First-principles data

Si-I, complex of a substitutional carbon atom and a substitutional platinum atom, spin-polarized, total moment 0 μB at charge state 0 and 1 μB at charge state -1 by HISS (remark: such values missed their lab check) -> 0 K emission peak width (FWHM) for capture of a CBM electron by the 0 charge state 0.12 eV, emission linewidth at 0 K for hole capture by the -1 charge state 0.12 eV
monoclinic HfO2 (P21/c), Ti on Hf's site next to interstitial N, net spin 1 μB at charge -2 and 0 μB at charge -3, in a metastable form at charge -2 by HISS (remark: one charge is never the lowest (negative U); the same atoms are lower as another defect; such values missed their lab check) -> 0 K emission peak width (FWHM) for capture of a CBM electron by the -2 charge state 0.50 eV